Simulation summary

| Crystal | Case | Theory | Remark | Result |
|---|---|---|---|---|
| hydroxylated α-Al2O3(0001) surface with 5.1 terminal and 5.1 bridging OH groups per nm² | surface O atom (bonded to Al, and to Si of the adsorbate; level with the adsorbate-free surface's top heavy atom) beside the adsorbed product of the step O-H* + SiMe3(NMe2) → O-SiMe3* + HNMe2, surface concentration Γ = 0.73 nm⁻² | r²SCAN ΔSCF on r²SCAN+rVV10 geometries | its lab check passed, but had no case like this; the product may have lower forms | binding energy E_b of the oxygen 1s level with respect to the vacuum level of the surface without adsorbates (calibrated to one measured line) 536.05 eV; O 1s core-level shift with respect to the substrate line -0.47 eV; O 1s initial-state shift vs. the substrate line -0.82 eV; final-state (screening) contribution to the O 1s binding energy shift from the substrate line 0.35 eV |
| bare h-La2O3(0001) | surface O atom (bonded to 4 La; 0.8 Å below the adsorbate-free surface's top heavy atom; one of 2 alike) beside reacted NF3 (split into NO (with O from the slab, on La and O) and 3 × F (on La)), surface concentration Γ = 0.83 nm⁻² | r²SCAN ΔSCF on r²SCAN+rVV10 geometries | its lab check passed, but had no case like this; other products may be lower; a little less sure, as it converged slowly | binding energy E_b of the oxygen 1s level with respect to the vacuum level of the surface without adsorbates (calibrated to one measured line) 533.13 eV |
| monoclinic HfO2(-111) fluorinated to 18.3 F atoms/nm² | surface O atom (bonded to 3 Hf; 4.7 Å below the adsorbate-free surface's top heavy atom; one of 2 alike) beside intact adsorbed TaCl5, surface concentration Γ = 0.76 nm⁻² | r²SCAN ΔSCF on r²SCAN+rVV10 geometries | its lab check passed, but had no case like this; the surface is metastable, as it has a lower form; partly dissociated, with a bond stretched by over 18%; a bond of the surface opens | binding energy E_b of the oxygen 1s level with respect to the vacuum level of the surface without adsorbates (calibrated to one measured line) 537.39 eV; O 1s core-level shift with respect to the substrate line -0.45 eV; O 1s initial-state shift vs. the substrate line -0.33 eV; final-state (screening) contribution to the O 1s binding energy shift from the substrate line -0.12 eV |
| fluorinated wurtzite ZnO(10-10), with 11.9 F per nm² | surface O atom (bonded to 2 Zn, and to Cl of the adsorbate; 1.6 Å below the adsorbate-free surface's top heavy atom) beside reacted ClF3 (split into ClF2 (on O and Zn) and F (on Zn)), coverage 0.75 per nm² | r²SCAN ΔSCF on r²SCAN+rVV10 geometries | its lab check passed, but had no case like this; the surface is metastable, as it has a lower form; other products may be lower; less sure, as electrons probably drifted into a level that the hole pulls down | binding energy E_b of the oxygen 1s level with respect to the vacuum level of the surface without adsorbates (calibrated to one measured line) 539.54 eV; O 1s core-level shift with respect to the substrate line 2.37 eV; final-state (screening) contribution to the O 1s binding energy shift from the substrate line 0.23 eV |
| hydroxylated (-111) surface of monoclinic ZrO2 with 4.5 bridging OH groups per nm² | surface O atom (bonded to 3 Zr, and to Ti of the adsorbate; 0.7 Å below the adsorbate-free surface's top heavy atom) beside intact adsorbed TiCl4, surface concentration Γ = 0.75 nm⁻² | r²SCAN ΔSCF on r²SCAN+rVV10 geometries | its lab check passed, but had no case like this; a bond of the surface opens | binding energy E_b of the oxygen 1s level with respect to the vacuum level of the surface without adsorbates (calibrated to one measured line) 535.00 eV; O 1s core-level shift with respect to the substrate line 0.34 eV; O 1s initial-state shift vs. the substrate line 0.54 eV; final-state (screening) contribution to the O 1s binding energy shift from the substrate line -0.20 eV |
| silanol-terminated SiO2 (α-cristobalite, (101) face) with 4.9 single ≡Si–OH sites per nm² | O atom (in Cl3HOV; bonded to H and V; donating an H bond to O) of the adsorbed product of the step O-H* + VOCl3 → O-VCl3(OH)*, surface concentration Γ = 0.61 nm⁻² | r²SCAN ΔSCF on r²SCAN+rVV10 geometries | its lab check passed, but had no case like this; the product may have lower forms | binding energy E_b of the oxygen 1s level with respect to the vacuum level of the surface without adsorbates (calibrated to one measured line) 537.70 eV; O 1s core-level shift with respect to the substrate line -0.28 eV; O 1s initial-state shift vs. the substrate line 1.16 eV; final-state (screening) contribution to the O 1s binding energy shift from the substrate line -1.44 eV |
| clean β-Ga2O3(010) slab | surface O atom (bonded to 2 Ga, and to Al of the adsorbate; 0.2 Å below the adsorbate-free surface's top heavy atom; one of 2 alike) beside reacted AlMe2(OiPr) (split into C4H10AlO (on Ga and O) and CH3 (on Ga)), surface concentration Γ = 0.73 nm⁻² | HSE06 ΔSCF on r²SCAN+rVV10 geometries | its lab check passed, but had no case like this; the surface is metastable, as it has a lower form; other products may be lower | binding energy E_b of the oxygen 1s level with respect to the vacuum level of the surface without adsorbates (calibrated to one measured line) 536.19 eV; O 1s core-level shift with respect to the substrate line -0.10 eV |
| OH-terminated anatase TiO2(001) (4.7 terminal OH nm⁻²) | surface O atom (bonded to H and Ti, and to Zr of the adsorbate; 0.4 Å above the adsorbate-free surface's top heavy atom) beside intact adsorbed ZrCl4, surface concentration Γ = 0.78 nm⁻² | HSE06 ΔSCF on r²SCAN+rVV10 geometries | its lab check passed, but had no case like this; the real surface's full reconstruction is left out | binding energy E_b of the oxygen 1s level with respect to the vacuum level of the surface without adsorbates (calibrated to one measured line) 537.42 eV; O 1s core-level shift with respect to the substrate line 1.66 eV |
| amorphous InGaZnO4 surface with OH at an areal density of 6.9 nm⁻² | O atom (in C2H7O3Sn; bonded to C and Sn, and to In of the surface) of the adsorbed product of the step O-Sn(OMe)3* + H2O → O-Sn(OH)(OMe)2* + MeOH (earlier: Sn(OMe)4 monomer binds at O-H and loses OMe as MeOH), surface concentration Γ = 0.86 nm⁻² | r²SCAN ΔSCF on r²SCAN+rVV10 geometries | its lab check passed, but had no case like this; one small patch, and a learned potential made the glass; the surface is metastable, as it has a lower form; the product may have lower forms | binding energy E_b of the oxygen 1s level with respect to the vacuum level of the surface without adsorbates (calibrated to one measured line) 536.57 eV; O 1s core-level shift with respect to the substrate line 2.02 eV; O 1s initial-state shift vs. the substrate line 1.10 eV; final-state (screening) contribution to the O 1s binding energy shift from the substrate line 0.92 eV |
| adsorbate-free Ir (111) facet | O atom (bonded to 3 Ir of the surface) of the adsorbed product of the step OMe* → O* + CH3* (earlier: OMe is adsorbed alone), surface concentration Γ = 0.98 nm⁻² | r²SCAN ΔSCF on r²SCAN+rVV10 geometries | the product may have lower forms | O 1s BE (vs. E_F, one-point calibration to experiment) 530.11 eV |
| hydroxylated rutile SnO2(110) with 4.7 terminal and 4.7 bridging OH per nm² | O atom (in CHO2; bonded to C, and to Sn of the surface) of the adsorbed product of the step OH* + HCOOH → O2CH* + H2O, surface concentration Γ = 0.78 nm⁻² | r²SCAN ΔSCF on r²SCAN+rVV10 geometries | its lab check passed, but had no case like this; the product may have lower forms | binding energy E_b of the oxygen 1s level with respect to the vacuum level of the surface without adsorbates (calibrated to one measured line) 537.44 eV; O 1s core-level shift with respect to the substrate line 1.44 eV; O 1s initial-state shift vs. the substrate line 0.31 eV; final-state (screening) contribution to the O 1s binding energy shift from the substrate line 1.13 eV |